triclinic Co₂GeO₃ (P-1, triclinic), at 300 K | r2SCAN+U | intragrain lattice thermal conductivity along a for a grain size of 100 nm: 3.3 W/m-K | κ_L along b in a single 100 nm grain: 2.6 W/m-K | phonon thermal conductivity in the c direction inside one 100 nm grain: 3.4 W/m-K
monoclinic HfSn₂F₈ (C2/m, monoclinic), negative charge carriers (e⁻) | HSE06 + spin-orbit coupling | max. power factor/τ (T = 300 K): 20 ×10¹⁰ W/(m K² s) | max. power factor/τ (T = 600 K): 34 ×10¹⁰ W/(m K² s) | max. power factor/τ (T = 900 K): 43 ×10¹⁰ W/(m K² s)
orthorhombic MgCd₂Se₃ (Imm2, orthorhombic) | r2SCAN and r2SCAN+rVV10 | static k value: 8.5
rhombohedral silver tantalate (R3c, rhombohedral) | HSE | ε_inf: 5.32 | n: 2.31 | refractive index anisotropy (Δn): 0.007 | R (below E_g): 0.156 | electronic polarizability α_e: 8.54 Å³ per formula unit
BaNi2(AsO4)2 (R-3) | HSE | ε_inf: 3.33 | n: 1.83 | refractive index anisotropy (Δn): 0.056 | R (below E_g): 0.085 | electronic polarizability α_e: 17.6 Å³ per formula unit
trigonal BaCaMg₂Ge₂ (P-3m1, trigonal) | r²SCAN | rms vibrational amplitude of barium along a single axis at T = 298 K: 0.116 Å | rms vibrational amplitude of calcium along a single axis at T = 298 K: 0.126 Å | rms vibrational amplitude of magnesium along a single axis at T = 298 K: 0.140 Å | rms vibrational amplitude of germanium along a single axis at T = 298 K: 0.106 Å
MgFeTi4O10 (Amm2) | r2SCAN+U and HSE06 | frequency of the strongest IR mode: 392 cm-1 | IR intensity of the most intense mode: 4519 km/mol | total IR intensity: 22905 km/mol | wavenumber of the highest-lying longitudinal polar phonon: 885 cm-1
trigonal W₃Te₄Se₂ (P3m1, trigonal) | r2SCAN+rVV10 and r2SCAN | average high-frequency dielectric constant ε_∞: 13.09
tetragonal Cu₂CrS₄ (I-42m, tetragonal) | r2SCAN and r2SCAN+rVV10 | static k value: 9.6
BeZnGe2As4 (I-4) | HSE06 + spin-orbit coupling | equilibrium electron-hole pair density of the undoped crystal at 600 K: 2.3e+14 per cm³ | equilibrium electron-hole pair density of the undoped crystal at 900 K: 2.7e+16 per cm³
tetragonal Co₃NiPt₄ (I4/mmm, tetragonal) | GGA-PBEsol | intrinsic resistivity at 300 K: 4.5 uOhm cm
tetragonal CuGa₃P₂Se₂ (P-4m2, tetragonal) | r²SCAN | wavenumber of the highest-lying longitudinal polar phonon: 384 cm-1